Simulation summary

According to LC-ωPBE-D3(BJ)/SMD//B3LYP-D4, HBr-induced splitting of Al(OH)2(H2O)-OAl(OH)2(H2O) (Al2O3 model cluster) at its Al–O bond under aqueous conditions (3 further explicit waters, etchant at 1 mol/L, its parts already together, an alternative to the lowest path found, a path on which the metal first binds the new group) (remark: this method missed its lab check; the vibrations don't confirm a saddle; the metal has fewer neighbors than in many solids, so may react far more easily than its film; the metal may hold too few waters; ωB97M-V's barriers on metals are below measured ones; forms with a further bridge, which can be much lower, were left out) has a Gibbs free energy barrier at 25 °C (largest rise from the reactants or any preceding minimum) of 62.3 kJ mol⁻¹.
At the TASK on r2SCAN geometries level, heavily rhenium-doped β-Ga2O3 (C2/m) with dopants occupying 4.17% of the gallium sites (1.6×10²¹ atoms/cm³) (periodic array of neutral dopants, site beside 6 O, at the undoped r2SCAN lattice, site symmetry m, no spin-orbit coupling) (remark: the same calculation in HSE06 missed its lab check; dopant states pin the Fermi level, so the carrier count is an estimate) shows a BM shift (undoped host, RBA, same electron density n) of 0.162 eV, an optical effective mass of the undoped host in the rigid-band approximation at the same electron concentration of 0.316 m₀ and an unscreened plasma energy of the undoped host in the rigid-band approximation at the same electron concentration of 0.456 eV.
At the DD-r2SCAN level, Ag on Hf's site in HfZrO4 in Pc (net spin 1 μB at charge 0 and 0 μB at charge -1) (remark: the host also self-traps holes; from an extrapolated curve; such barriers missed their lab check, and real ones can be far lower) shows an E_b,p (classical, CC diagram, q = -1 before capture) of 0.10 eV.
According to PBEsol, a supported Nb_6 cluster on the θ-TaN(0001) surface with a complete NH layer in the next N positions (lowest flat-lying form) (remark: an idealized termination) has a min. d(Nb–Nb), intracluster of 2.24 angstrom, a shortest interatomic distance to H in the surface of 2.05 angstrom, a Bader net charge on the supported cluster (positive = electron-deficient) of 3.63 e, a cluster-projected net spin moment, Hirshfeld scheme of 0.3 μ_B and a binding energy of the cluster to the surface, relative to the free cluster in the same frozen geometry (positive if bound) of 10.50 eV.
At the r²SCAN level, an O atom (bonded to 1 Ga and 3 Zn; 3.42 Å from the defect) at interstitial H (charge +1; as a hydroxyl; nearest metals Zn at 2.3 Å, Zn at 2.5 Å, Ga at 2.6 Å, Zn at 2.8 Å and Zn at 2.9 Å) in gallium zinc oxide (amorphous, 1 Ga per 2 Zn) (remark: not checked against measurements; a learned potential made the glass; without the cell's charged background, about 0.2 eV higher per unit of positive charge; with the core hole its sign may differ) shows an O 1s XPS binding energy shift (initial-state approximation) referenced to the mean of all O sites in the defect-free film of 0.01 eV and an initial-state chemical shift of the O 1s XPS binding energy from the same atom's defect-free value of 0.21 eV.
At the PBEsol on HSE06 geometries level, Cu on Ge's site in diamond-cubic Ge in Fd-3m (at the measured lattice, charge 0, spin 1/2, about Cs symmetry, nucleus: Ge with 1 Cu at 2.30 Å and 3 Ge at 2.45 Å, 2.3 Å from the atom with the most spin) (remark: probably depends on the cell's size; sensitive to the k-mesh; rough, as it's sensitive to the k-mesh; the isotropic part lacks core polarization) shows an a_iso(⁷³Ge) of 2.64 MHz and a b(⁷³Ge) (hyperfine tensor with A∥ = a + 2b) of 0.19 MHz.
According to r2SCAN+rVV10, the reaction O-H* + InMe3 → O-InMe2* + CH4 (first ligand exchange) on GaN(0001), with OH on three in four of the top Ga atoms and H2O on the rest (1.05 nm² cell) (remark: other bonds change too; the polar slab has an unscreened field) has a r(In-O), bond formed, in the product geometry of 2.19 angstrom.
According to LC-ωPBE-D3(BJ)/SMD//B3LYP-D4, the aq. reaction producing PH2Br + AlBrCl2(H2O) from Br2 + AlCl2(PH2)(H2O) (undissociated molecules at 1 mol/L in pure water, no explicit solvent) (remark: checked against only a few measurements) has a reaction free energy at 25 °C of -228.4 kJ mol⁻¹.
According to r²SCAN, a Sb dopant on a C site in W2C in P-31m, #162 (the lowest of the inequivalent sites) has a net Bader charge of antimony of -0.21 e, a magnetic moment on the Sb atom of 0 μ_B, a defect relaxation volume of 18.7 Å^3 and a nearest Sb–W separation of 2.44 angstrom.
According to r²SCAN, P_As at the Ga core of the 90° Shockley partial dislocation in GaAs in F-43m, #216 (Burgers vector 1/6⟨112⟩, line along ⟨110⟩, glide plane (111), core structure: glide set, with the double-period reconstruction, one defect per 16.0 Å of line) has a shortest bond length of P at the dislocation core in the 0 charge state of 2.33 angstrom, a Löwdin Q(P), core site, charge state 0 of -0.07 e, a separation between the most favourable binding site and the centre of the dislocation core in charge state 0 of 4.5 angstrom and an excess Voronoi cell volume in the defect-free core at its preferred segregation site (charge state 0) of -3.4 %.
At the r2SCAN with half a core hole level, an O atom (neighbours Zn at 1.95 Å (which has 4 O), Ga at 1.96 Å (5 O), Zn at 1.97 Å (4 O), Zn at 2.07 Å (4 O)) in amorphous multicomponent oxide with In, Ga and Zn cations in a mole ratio of 3:1:2 (defect-free, quenched sample 7, 1 eV broadening, energy scale calibrated to ZnO's measured peak) (remark: such values missed their lab check; a learned potential made the glass) shows an O K-edge absorption onset at a cross section of 0.25 Mb of 532.64 eV, a centroid energy of the O K-edge absorption spectrum between 528 and 548 eV of 539.05 eV, a 1st peak energy in O K-XANES (of 4 peaks) of 535.1 eV, an O K-edge absorption peak energy (2nd of 4 peaks) of 537.8 eV, an E_peak (O K-edge absorption, peak 3 of 4) of 542.7 eV and a photon energy of the 4th of 4 absorption maxima at the oxygen K edge of 546.5 eV.
According to HSE06, a Ge dopant on a Hf site in zircon-type HfSiO4 (net spin 1 μB at charge +1 and 0 μB at charge 0) (remark: from an extrapolated curve; such values missed their lab check) has a Franck–Condon shift d_FC in charge state +1, from the geometry of charge state 0 of 0.90 eV and a Huang-Rhys parameter for charge state +1, from the relaxed geometry of charge state 0 of 23.
According to PBEsol on rescaled r2SCAN geometries, a freestanding [111]-oriented nanowire, 0.62 nm in diameter, of ZrN in Fm-3m, #225 (20 atoms per repeat, as Zr10N10, 300 K, current along the wire) (remark: not checked against measurements) has a Sharvin conductance at a Fermi-level offset of -0.1 eV of 0.519 G₀.
At the r2SCAN on r2SCAN+rVV10 geometries level, one Kr atom in vitreous Y2Si2O7 (remark: not checked against measurements; a learned potential made the glass; in some cells a lower path may be missing, or counted from a lower form of the glass) shows a median E_a for permeation (highest transition state on the easiest route through the glass vs. the free gas, n = 5 cells) of 4.89 eV and a median migration energy E_m of 5 model cells (deepest site to the peak of the lowest-barrier path across the glass) of 3.54 eV.
According to r²SCAN, Sc substituting for Ti at the unstable stacking fault for 1/3[-12-10] slip on (10-10) in Ti in P63/mmc, #194 (remark: this method probably overstates the magnetism) has a nearest-neighbor distance of Sc on the site nearest the fault plane of 2.757 angstrom and a distance between Sc and its closest neighboring atom, far from the fault of 2.925 angstrom.
According to DD-PBE0 on HSE06 geometries, C on Si's site next to interstitial C in 4H-SiC in P63mc (4H polytype, charge +1, spin 1/2, on the quasi-cubic site of Si, about Cs symmetry, nucleus: C with 3 C at 1.40 to 1.52 Å, part of the defect and with the most spin) has a ¹³C Fermi contact term a of 97.6 MHz, a ¹³C anisotropic hyperfine parameter b (A∥ = a + 2b) of 62.0 MHz and a net spin within the atom's Voronoi cell of 0.570 electrons.